According to r²SCAN molecular dynamics, the recoil ejection of Hf from the surface of reconstructed bare monoclinic HfO₂(001) with O then replaced by 2 Br at 0.9 per nm² (kick along the outward normal to the Hf atom, which has 5 Hf-O and 1 Hf-Br bonds to the surface and lies 1.92 Å below the highest atom, 1.06 nm² cell at 0 K, one trajectory after a recoil of 14.96 eV, the departing fragment being the kicked atoms with any ligands that hung on them, less any that have broken away) (remark: may be off, as the trajectory didn't conserve energy well) has a decelerating force on the departing fragment at 14.42 fs of 4.87 eV/Å, a decelerating force on the departing fragment at 26.81 fs of 4.14 eV/Å, a decelerating force on the departing fragment at 43.08 fs of 2.43 eV/Å, a decelerating force on the departing fragment at 60.53 fs of 3.46 eV/Å, a decelerating force on the departing fragment at 78.53 fs of 7.06 eV/Å and a decelerating force on the departing fragment at 101.16 fs of 3.95 eV/Å.